Computed values

1. the reaction Al(CH3)3Br* + TaBr4* → Al(CH3)2Br* + Ta(CH3)Br4* on Al-terminated Al3Ta(110): harmonic transition-state theory on rev-vdW-DF2 (remark: this method missed its lab check on barriers; only an estimate, as no saddle converged; further bonds break past the saddle) log10 of the forward rate constant in s⁻¹ (200 °C, per site at unit coverages) -6.4, log10 of the forward rate constant in s⁻¹ (300 °C, per site at unit coverages) -3.1, log10 of the forward rate constant in s⁻¹ (400 °C, per site at unit coverages) -0.8, log10 of the backward rate constant in s⁻¹ (300 °C, per site at unit coverages) 1.1